DFT results

When hydrogen interstitial (H_i) in amorphous In-Ga oxide with In:Ga = 3:1 (180-atom supercell, sample 1) is calculated with r2SCAN + transition-state theory (remark: a learned potential made the glass; the activation energy is too high, to judge by measurements), the log10 of the diffusion pre-exponential factor D0 in cm²/s, charge state +1, 100 to 400 °C is -0.8.

When interstitial H in amorphous In2O3 (180-atom sample no. 2) is calculated with r2SCAN + transition-state theory (remark: a learned potential made the glass; the activation energy is too high, to judge by measurements), the log10 of the diffusion pre-exponential factor D0 in cm²/s, charge state +1, 100 to 400 °C is -1.2.

When interstitial H in amorphous In-Ga-Zn oxide (In:Ga:Zn = 3:2:1) (174-atom sample no. 4) is calculated with DD-PBE0 + transition-state theory with r2SCAN prefactors (remark: a learned potential made the glass; the activation energy is too high, to judge by measurements), the log10 of the diffusion pre-exponential factor D0 in cm²/s, charge state +1, 100 to 400 °C is -1.6.